First-principles data

trigonal PoSeS (P3m1), gap: HSE06, wavelength: 589, thickness: 500 | r2SCAN+rVV10 with independent particles and HSE06's gap, at 589 nm | refractive index at 589 nm: 5.44 | birefringence value (Δn) at λ = 589 nm: 1.313
tetragonal SrBaF4 (P4mm) | r2SCAN+rVV10 | atomic volume: 16.3 Å3/atom
tetragonal VBa2O4 (I4/mmm) | DFT-r2SCAN | magnetic moment per atom: 0.00 μB/atom
tetragonal H2O2 (dihydrogen dioxide) (P4_12_12) | r2SCAN+rVV10 | magnetic moment per atom: 0.00 μB/atom
orthorhombic RuFeZnO4 (Imma) | r2SCAN+U | formation energy from the elements: -1.47 eV/atom
orthorhombic RuMnY (Imma) | DFT-r2SCAN | largest site-resolved magnetic moment: 3.58 μ_B | magnetic polarization J: 0.00 T | absolute value of the spin polarization at E_F: 0.0 % | ferromagnetic stabilization energy relative to the lowest competing magnetic order: -133 meV per magnetic atom
Ra3(O2)F4 (P21/c) | r2SCAN+rVV10 | energy relative to the most stable decomposition products: 34 meV atom⁻¹
CoMn2FeO6(OH)2 (Pm) | DFT-r2SCAN | atomic volume: 8.2 Å3/atom
FeVN2 (P63/mmc) | DFT-r2SCAN | atomic volume: 8.9 Å3/atom
tetragonal NiCo3H2 (P4/mmm) | r2SCAN+rVV10 | largest site-resolved magnetic moment: 1.88 μ_B | magnetic polarization J: 1.37 T | absolute value of the spin polarization at E_F: 65 % | ferromagnetic stabilization energy relative to the lowest competing magnetic order: 130 meV per magnetic atom
LaHgF5 (P-6m2) | DFT-r2SCAN | formation energy from the elements: -3.13 eV/atom
Tl2Cr9MoS16 (P-1) | DFT-r2SCAN | formation energy from the elements: -0.98 eV/atom